Calculated properties

Nb2FeRuAs2 (niobium iron ruthenium arsenide) [Pm]; DFT-r2SCAN; mean Nb Bader volume: 14.3 Å3; mean Fe Bader volume: 12.8 Å3; mean Ru Bader volume: 17.7 Å3; mean As Bader volume: 19.4 Å3
BaZnF4 [I4/mcm]; DFT-r2SCAN; mean Ba Bader volume: 23.4 Å3; mean Zn Bader volume: 11.2 Å3; mean F Bader volume: 15.7 Å3
IrZnIn4 [I4/mcm]; DFT-r2SCAN; mean Ir Bader volume: 22.9 Å3; mean Zn Bader volume: 15.3 Å3; mean In Bader volume: 21.6 Å3
FeIBr5 [C2/c]; r²SCAN+U+rVV10; mean Fe Bader volume: 12.7 Å3; mean I Bader volume: 34.5 Å3; mean Br Bader volume: 38.0 Å3